DFT results

Re at the Σ11 (113)[1-10] symmetric tilt grain boundary in fcc Cu, one solute atom per 0.85 nm² by RPBE (remark: only its sign in r2SCAN was checked against measurements) => free-surface minus interface segregation energy per solute atom (Rice-Wang, negative = embrittling), with the most stable site on either fracture surface -0.10 eV